DFT results

WReO6 in P4/mmm (at 5 GPa) was studied in vdW-DF-cx, where its volume equals 13 Å³/atom. antiperovskite Na3OI (+1.2% biaxial strain in the (001) plane) was studied in DFT (PBE), where its volume equals 22 Å³/atom.